Simulation summary

| compound | symmetry | functional | density of states N(E) averaged over approximately EF ± 0.2 eV [states/eV per atom] | G_VRH [GPa] | Young's modulus E in the Hill approximation [GPa] | orientationally averaged unscreened plasma frequency [eV] | orientation-averaged ρλ product [10⁻¹⁶ Ω m²] | Poisson's ratio (Hill) |
|---|---|---|---|---|---|---|---|---|
| Mo3 Ta2 Ti1 | Cmm2, No. 35 | DFT (PBEsol) | 1.017 | 73.73 | 198.6 | 6.109 | 7.044 | 0.347 |